Simulation summary

compound; case; functional; result
gaseous H2CN⁺; singlet, rearranged, cation of: methaniminyl radical; ωB97X-D3(BJ); "minimum internuclear distance r_min(C–H) 1.084 angstrom; internuclear separation R(C–N) 1.130 angstrom"
gaseous SiCl3CH2CHCH2; -; PBE0-D3(BJ); "nearest-neighbour C–H distance 1.080 angstrom; longest carbon-hydrogen bond length 1.09 angstrom; minimum C-C distance 1.330 angstrom; maximum C-C bond length 1.49 angstrom; distance between bonded Si and C atoms 1.86 angstrom; distance between bonded Si and Cl atoms 2.04 angstrom"
gaseous CH3CCl3⁻; doublet, in loosely held pieces, anion of: 1,1,1-trichloroethane; ωB97X-D3(BJ); "minimum internuclear distance r_min(C–H) 1.091 angstrom; R_C–C 1.481 angstrom; minimum internuclear distance r_min(C–Cl) 1.712 angstrom"
gaseous CH3CHCHN(CH3)CH3; -; PBE0-D3(BJ); "nearest-neighbour C–H distance 1.080 angstrom; longest carbon-hydrogen bond length 1.10 angstrom; minimum C-C distance 1.340 angstrom; maximum C-C bond length 1.49 angstrom; nearest-neighbour C–N distance 1.380 angstrom; longest carbon-nitrogen bond length 1.44 angstrom"
gaseous Si(CH3)3(N(C(CH3)(NCH3))(CH3)); -; PBE0-D3(BJ); "nearest-neighbour C–H distance 1.090 angstrom; longest carbon-hydrogen bond length 1.10 angstrom; nearest-neighbour C–N distance 1.280 angstrom; longest carbon-nitrogen bond length 1.45 angstrom; C-C distance 1.50 Å; distance between bonded Si and N atoms 1.78 angstrom"
gaseous cyclo[CH(CH(CH3)2)CH2CH2CH(CH3)CH2CH2]; -; PBE0-D3(BJ); "nearest-neighbour C–H distance 1.090 angstrom; longest carbon-hydrogen bond length 1.10 angstrom; minimum C-C distance 1.520 angstrom; maximum C-C bond length 1.54 angstrom"
gaseous CH2CCHCCH; -; PBE0-D3(BJ); "nearest-neighbour C–H distance 1.060 angstrom; longest carbon-hydrogen bond length 1.09 angstrom; minimum C-C distance 1.200 angstrom; maximum C-C bond length 1.42 angstrom"
gaseous CH3N(CH3)CHO; -; PBE0-D3(BJ); "nearest-neighbour C–H distance 1.090 angstrom; longest carbon-hydrogen bond length 1.10 angstrom; nearest-neighbour C–N distance 1.350 angstrom; longest carbon-nitrogen bond length 1.44 angstrom; distance between bonded C and O atoms 1.21 angstrom"